Calculated properties

UFe2Si2 (space group I4/mmm), +2.25% biaxial strain in the (001) plane by r2SCAN meta-GGA (remark: doubtful) -> lowest optical phonon at the zone centre (negative if imaginary) 94.06 cm⁻¹
HfZr3Sb2As2 (space group P-6m2) by SevenNet-0 (machine-learned potential) -> lowest optical phonon at the zone centre (negative if imaginary) 30.88 cm⁻¹
Y4AsC2Se (space group P2/m) by GGA-PBEsol -> lowest optical phonon at the zone centre (negative if imaginary) 114.8 cm⁻¹
Zn2SnGeN4 (space group Pmn21) by PET-MAD-S 1.6 (machine-learned potential) -> lowest optical phonon at the zone centre (negative if imaginary) 108.3 cm⁻¹
TiCu2Al5 (space group I4/mmm) by MACE-MPA-0 (machine-learned potential) -> lowest optical phonon at the zone centre (negative if imaginary) 125.0 cm⁻¹
methane (CH4) (space group I-43m), at p = 0.5 GPa by DFT-LDA (remark: doubtful: the pseudopotential, basis or grid may have caused an error) -> lowest optical phonon at the zone centre (negative if imaginary) 240.2 cm⁻¹
AuSc2S (space group Cmcm) by PET-OMat-S (machine-learned potential) -> lowest optical phonon at the zone centre (negative if imaginary) 43.29 cm⁻¹
CaPAsO6 (space group P312) by SevenNet-0 (machine-learned potential) -> lowest optical phonon at the zone centre (negative if imaginary) 188.3 cm⁻¹